Calculated properties

Crystal & Symmetry & System & Functional & Result \\
\hline
ZrTa$_{3}$NbN$_{6}$ & #182 & - & r2SCAN meta-GGA & enthalpy of formation -1.45 eV atom⁻¹ \\
(As$_{2}$)(S$_{6}$)$_{2}$(As$_{4}$O$_{6}$)$_{2}$ (10$\bar{1}$4) surface & #166 & - & r2SCAN+rVV10 & surface energy per unit area 0.15 J/m² \\
RaIn$_{4}$Se$_{7}$ & #31 & temperature: 300 & Boltzmann equation in r2SCAN & average κ$_{L}$ at 300 K (BTE, r2SCAN) 0.39 W/(m·K); lattice thermal conductivity along the least conductive direction at 300 K (BTE, r2SCAN) 0.31 W/(m·K); lattice thermal conductivity anisotropy ratio κ$_{max}$/κ$_{min}$ at 300 K (BTE, r2SCAN) 1.41; mode-averaged phonon linewidth normalized by frequency at 300 K with the r2SCAN meta-GGA 3.7 %; proportion of the phonon thermal conductivity due to interband tunnelling at 300 K in r2SCAN 32 % \\
Mg$_{2}$NiGa & #194 & spin-restricted & r2SCAN meta-GGA & D$_{calc}$ 4.45 g cm⁻³; crystal binding energy relative to isolated atoms 2.99 eV atom⁻¹; total density of states (TDOS) at E$_{F}$ 0.293 per eV per atom \\
PbZnF$_{6}$ & #148 & - & DD-r2SCANH with spin-orbit coupling & computed VBM–CBM gap 6.55 eV \\
ordered Ta$_{0.75}$Nb$_{0.25}$C & #166 & - & r2SCAN meta-GGA & enthalpy of formation -0.68 eV atom⁻¹ \\
copper aluminate (CuAl$_{2}$O$_{4}$) & #141 & - & r2SCAN+U & bulk modulus K 206 GPa \\
Ca₃AgHClF₃ & Imm2 & - & r2SCAN meta-GGA & V/N 17.6 A^3/atom \\
BaCu$_{2}$O$_{4}$ & #69 & - & HSE06+D3 & computed VBM–CBM gap 2.70 eV \\
SrC$_{3}$Br & #11 & spin-orbit: if heavy & phonons alone in r2SCAN, at 300 K & resistivity due to phonon scattering at 300 K, calculated with the r2SCAN functional and any correction for spin-orbit interaction 14.22 micro-ohm cm; r2SCAN electron mean free path at 300 K, including any spin-orbit correction 22.4 nm \\
La2WO6 & P31c & (10-10) surface & r2SCAN meta-GGA & surface energy per unit area 0.85 J/m² \\
Cs$_{2}$Li$_{2}$SnO$_{4}$ & #2 & - & HSE06 hybrid DFT & net magnetic moment μ 0.00 μB/atom \\
HgZnSn2P4 & I-42m & - & HSE06 hybrid DFT & computed VBM–CBM gap 0.82 eV \\
CaGeTe$_{2}$ & #6 & - & r2SCAN+rVV10 & V/N 30.5 A^3/atom \\
Ti$_{2}$W$_{3}$Mo$_{5}$Re$_{4}$ & #123 & - & DFT (PBEsol) & enthalpy of formation -0.16 eV atom⁻¹ \\
La$_{2}$CuSi$_{3}$ & #187 & - & r2SCAN meta-GGA & bulk modulus K 87 GPa \\